Crystal  Space group  Functional  Result
Sm2Ti2O7  Fd-3m, No. 227  DFT-r2SCAN  volumetric mass density 6.31 g/cm^3
SrHfTeO6  P312  DFT-r2SCAN  volumetric mass density 6.14 g/cm^3; E_compound − E_competing phases 14 meV atom⁻¹; E_coh per atom 5.63 eV per atom